Calculated properties

HfZrO4 (space group Pc), defect pair of carbon incorporated on the oxygen sublattice and magnesium incorporated on the hafnium sublattice (C_{O}–Mg_{Hf}), polar orthorhombic phase, Hf and Zr in alternate (001) planes, charge +1, spin 1/2, on the O site with 2 Hf and 1 Zr at a mean 2.11 Å, about C1 symmetry, nucleus: O with 1 C at 1.41 Å, 2 Zr at 2.17 to 2.34 Å and 1 Mg at 2.31 Å, 1.41 Å from the atom with the most spin by DD-PBE0 on HSE06 geometries (remark: this charge is never the stable one) -> ¹⁷O isotropic hyperfine coupling constant -10.6 MHz, uniaxial hyperfine constant b of the oxygen-17 nucleus (A∥ = a + 2b) -13.8 MHz, ¹⁷O NQCC -7.59 MHz, atomic spin population (Voronoi partitioning) 0.080 electrons
hafnon (HfSiO4), vanadium incorporated on the hafnium sublattice, charge -1, spin 1, about Cs symmetry, nucleus: O with 1 Si at 1.62 Å, 1 Hf at 2.10 Å and 1 V at 2.28 Å, 2.28 Å from the atom with the most spin by DD-PBE0 on HSE06 geometries -> ¹⁷O isotropic hyperfine coupling constant 1.50 MHz, uniaxial hyperfine constant b of the oxygen-17 nucleus (A∥ = a + 2b) 0.55 MHz, atomic spin population (Voronoi partitioning) -0.005 electrons
o-HfO2 (space group Pca21), defect pair of titanium incorporated on the hafnium sublattice and interstitial hydrogen (Ti_{Hf}–H_{i}), charge -3, spin 1, about C1 symmetry, nucleus: O with 3 Hf at 2.11 to 2.18 Å and 1 Ti at 2.18 Å, 2.18 Å from the atom with the most spin by HSE (remark: the electron may be partly the host's own) -> ¹⁷O isotropic hyperfine coupling constant 2.36 MHz, uniaxial hyperfine constant b of the oxygen-17 nucleus (A∥ = a + 2b) 0.52 MHz, ¹⁷O NQCC -1.49 MHz, η_Q 0.36, atomic spin population (Voronoi partitioning) 0.031 electrons, s-projected spin magnetization within the atom's PAW sphere -0.001 electrons
MgO (space group Fm-3m), B on Mg's site next to Ti on Mg's site, charge +1, spin 1, about C1 symmetry, nucleus: O with 1 B at 1.39 Å, 3 Mg at 2.11 to 2.26 Å and 1 Ti at 2.25 Å, 2.25 Å from the atom with the most spin by HSE -> ¹⁷O isotropic hyperfine coupling constant -3.16 MHz, uniaxial hyperfine constant b of the oxygen-17 nucleus (A∥ = a + 2b) 0.74 MHz, ¹⁷O NQCC -3.78 MHz, η_Q 0.71, atomic spin population (Voronoi partitioning) 0.052 electrons, p-projected spin magnetization within the atom's PAW sphere 0.003 electrons
alpha-Al2O3 (space group R-3c), Ca on Al's site next to Si on Al's site, charge -1, spin 1/2, about C1 symmetry, nucleus: O with 3 Al at 1.79 to 1.91 Å, 2.3 Å from the atom with the most spin by PBEsol on HSE06 geometries (remark: this charge is never the stable one) -> ¹⁷O isotropic hyperfine coupling constant -83.6 MHz, uniaxial hyperfine constant b of the oxygen-17 nucleus (A∥ = a + 2b) -9.73 MHz, ¹⁷O NQCC 2.00 MHz, atomic spin population (Voronoi partitioning) 0.075 electrons
rutile SnO2, scandium incorporated on the tin sublattice (Sc_{Sn}), charge 0, spin 1/2, about Cs symmetry, nucleus: O with 2 Sn at 2.03 to 2.05 Å and 1 Sc at 2.09 Å, 2.95 Å from the atom with the most spin, mean of 2 alike by DD-PBE0 on HSE06 geometries -> ¹⁷O isotropic hyperfine coupling constant -3.76 MHz, uniaxial hyperfine constant b of the oxygen-17 nucleus (A∥ = a + 2b) -4.27 MHz, ¹⁷O NQCC 4.99 MHz, atomic spin population (Voronoi partitioning) 0.023 electrons
monoclinic Ga2O3, defect pair of nitrogen incorporated on the oxygen sublattice and zinc incorporated on the gallium sublattice (N_{O}–Zn_{Ga}), charge +3, spin 1/2, on the Ga site with 4 O at a mean 1.84 Å and the O site with 3 Ga at a mean 1.91 Å, about Cs symmetry, nucleus: O with 3 Ga at 1.78 to 1.99 Å, 4.22 Å from the atom with the most spin, mean of 2 alike by HSE -> ¹⁷O isotropic hyperfine coupling constant -2.35 MHz, uniaxial hyperfine constant b of the oxygen-17 nucleus (A∥ = a + 2b) -1.03 MHz, ¹⁷O NQCC 6.82 MHz, η_Q 0.24, atomic spin population (Voronoi partitioning) 0.005 electrons, p-projected spin magnetization within the atom's PAW sphere 0.004 electrons
monoclinic ZrO2 (space group P21/c), tantalum incorporated on the zirconium sublattice (Ta_{Zr}), charge 0, spin 1/2, about C1 symmetry, nucleus: O with 1 Ta at 2.01 Å and 2 Zr at 2.10 to 2.16 Å, 2.01 Å from the atom with the most spin by HSE -> ¹⁷O isotropic hyperfine coupling constant 4.59 MHz, uniaxial hyperfine constant b of the oxygen-17 nucleus (A∥ = a + 2b) -2.70 MHz, ¹⁷O NQCC -1.52 MHz, η_Q 0.81, atomic spin population (Voronoi partitioning) 0.027 electrons, s-projected spin magnetization within the atom's PAW sphere -0.001 electrons
A-La2O3, defect pair of germanium incorporated on the lanthanum sublattice and an oxygen vacancy (Ge_{La}–V_{O}), charge 0, spin 1/2, on the O site with 4 La at a mean 2.39 Å, about Cs symmetry, nucleus: O with 4 La at 2.32 to 2.57 Å, part of the defect, 3.39 Å from the atom with the most spin by PBEsol on HSE06 geometries (remark: this charge is never the stable one) -> ¹⁷O isotropic hyperfine coupling constant -4.70 MHz, uniaxial hyperfine constant b of the oxygen-17 nucleus (A∥ = a + 2b) -1.99 MHz, ¹⁷O NQCC -1.41 MHz, atomic spin population (Voronoi partitioning) 0.025 electrons
quartz (SiO2) (space group P3221), defect pair of tin incorporated on the silicon sublattice and interstitial sodium (Sn_{Si}–Na_{i}), charge 0, spin 1/2, about C1 symmetry, nucleus: O with 1 Si at 1.59 Å, 1 Sn at 2.03 Å and 1 Na at 2.19 Å, 2.03 Å from the atom with the most spin by PBEsol on HSE06 geometries -> ¹⁷O isotropic hyperfine coupling constant -24.9 MHz, uniaxial hyperfine constant b of the oxygen-17 nucleus (A∥ = a + 2b) -4.64 MHz, ¹⁷O NQCC -4.88 MHz, atomic spin population (Voronoi partitioning) 0.031 electrons
argutite (GeO2), cadmium incorporated on the germanium sublattice (Cd_{Ge}), charge 0, spin 1, about D2h symmetry, nucleus: O with 2 Ge at 1.84 Å and 1 Cd at 2.04 Å, 2.04 Å from the atom with the most spin, mean of 2 alike by HSE -> ¹⁷O isotropic hyperfine coupling constant -31.6 MHz, uniaxial hyperfine constant b of the oxygen-17 nucleus (A∥ = a + 2b) -17.8 MHz, ¹⁷O NQCC 9.09 MHz, η_Q 0.22, atomic spin population (Voronoi partitioning) 0.202 electrons, s-projected spin magnetization within the atom's PAW sphere 0.009 electrons
wurtzite ZnO (space group P63mc), Cu on Zn's site next to Ga on Zn's site, charge +1, spin 1/2, about C1 symmetry, nucleus: O with 1 Cu at 1.92 Å and 3 Zn at 1.95 to 2.00 Å, 1.92 Å from the atom with the most spin by HSE -> ¹⁷O isotropic hyperfine coupling constant -13.7 MHz, uniaxial hyperfine constant b of the oxygen-17 nucleus (A∥ = a + 2b) -9.59 MHz, ¹⁷O NQCC -0.79 MHz, η_Q 0.67, atomic spin population (Voronoi partitioning) 0.051 electrons, s-projected spin magnetization within the atom's PAW sphere 0.002 electrons
anatase TiO2, cobalt incorporated on the titanium sublattice (Co_{Ti}), charge +1, spin 1, about Cs symmetry, nucleus: O with 1 Co at 1.85 Å and 2 Ti at 1.97 Å, 1.85 Å from the atom with the most spin by DD-PBE0 on HSE06 geometries (remark: a lower, rearranged state exists) -> ¹⁷O isotropic hyperfine coupling constant -1.17 MHz, uniaxial hyperfine constant b of the oxygen-17 nucleus (A∥ = a + 2b) -3.60 MHz, ¹⁷O NQCC -5.84 MHz, atomic spin population (Voronoi partitioning) 0.026 electrons
ZrSiO4 (space group I41/amd), Al on Si's site, charge +1, spin 1, about C2 symmetry, nucleus: O with 1 Si at 1.63 Å and 2 Zr at 2.14 to 2.28 Å, 2.81 Å from the atom with the most spin, mean of 2 alike by HSE (remark: a lower, rearranged state exists) -> ¹⁷O isotropic hyperfine coupling constant -1.31 MHz, uniaxial hyperfine constant b of the oxygen-17 nucleus (A∥ = a + 2b) -2.10 MHz, ¹⁷O NQCC -2.50 MHz, η_Q 0.74, atomic spin population (Voronoi partitioning) 0.021 electrons, p-projected spin magnetization within the atom's PAW sphere 0.019 electrons
tetragonal SrTiO3, defect pair of fluorine incorporated on the oxygen sublattice and magnesium incorporated on the titanium sublattice (F_{O}–Mg_{Ti}), charge 0, spin 1/2, on the O site with 4 Sr and 2 Ti at a mean 2.49 Å, about C1 symmetry, nucleus: O with 2 Ti at 1.93 to 2.00 Å and 2 Sr at 2.65 to 2.74 Å, 2.68 Å from the atom with the most spin by DD-PBE0 on HSE06 geometries (remark: this charge is never the stable one; some of the distortion may be the host's own) -> ¹⁷O isotropic hyperfine coupling constant -7.69 MHz, uniaxial hyperfine constant b of the oxygen-17 nucleus (A∥ = a + 2b) -11.2 MHz, ¹⁷O NQCC -1.55 MHz, atomic spin population (Voronoi partitioning) 0.066 electrons